Simulation summary

Li₂WO₄ (space group No. 62); r²SCAN; volumetric mass density 5.25 g cm⁻³; cohesive energy per atom 5.55 eV per atom